First-principles data

| Crystal | System | Method | Remark | Result |
|---|---|---|---|---|
| 4H-silicon carbide | Mg-F pair (MgSi–FC), 4H host, C-sublattice h site and Si-sublattice k site, 0 charge state, spin-1/2, near-C1 symmetry | DD-PBE0 on HSE06 geometries | this charge is never the stable one | summed spin population Σρ(C) 0.23 electrons; summed spin population Σρ(F) 0.11 electrons; summed spin population Σρ(Mg) 0.03 electrons; summed spin population Σρ(Si) 0.63 electrons |
| cubic diamond (carbon) | substitutional W atom (WC), 0 charge state, spin-1, nearly tetrahedral (Td) | PBEsol on HSE06 geometries | - | summed spin population Σρ(C) 0.76 electrons; summed spin population Σρ(W) 1.24 electrons |